Calculated properties

amorphous GaZnO_x (Ga/Zn = 2/1), Ga atom (bonded to 4 O at 1.81 to 1.87 Å), non-defective cell, melt-quench realization 2; r2SCAN with semicore states (remark: such values missed their lab check; a learned potential made the glass); C_Q(⁷¹Ga): 17.3 MHz
aqueous cleavage of the Hf-O bond of Hf(OH)3-OAl(OH)2(H2O) (a cluster model of doped or mixed HfO2) by HCl, 1 M pre-complexed etchant, +3 explicit H2O, new metal-ligand bond forms first; ωB97M-V/SMD//B3LYP-D4 (remark: this method missed its lab check; the metal has fewer neighbors than in many solids, so may react far more easily than its film; the metal may hold too few waters; ωB97M-V's barriers on metals are below measured ones; forms with a further bridge, which can be much lower, were left out); in vacuo electronic energy contribution to the free energy of activation at 25 °C: 26.8 kJ/mol; solvation part of ΔG_act (continuum model, T = 25 °C): 12.8 kJ/mol; ZPE contribution to ΔG‡ at 25 °C: 8.4 kJ/mol; thermal enthalpy contribution to ΔG‡ at 25 °C: -7.0 kJ/mol; −TΔS‡ at 25 °C: 15.5 kJ/mol
Bi adatom on freestanding h-BN (monolayer) with a four-atom pore, made by removing one N and its three neighbours, with all 6 rim atoms replaced by O; rev-vdW-DF2 on r2SCAN+rVV10 geometries (remark: the same calculation in r2SCAN+rVV10 missed its lab check); maximum binding energy over all sites, relative to the free atom (positive = bound): 0.22 eV; saddle-point energy for passing through, measured from the free-atom limit: 1.81 eV; energy at the most stable site relative to an adatom on the pristine sheet: -0.05 eV; E_TS for penetration vs. adatom on the pristine sheet: 1.99 eV
the reaction MoO(NH2)* → Mo(NH2)* + O* on Mo/N-terminated β-Mo2N(001); r2SCAN+rVV10//rev-vdW-DF2 (remark: this method puts whole depositions too far uphill); reaction energy for separately adsorbed reactants and products: 1.54 eV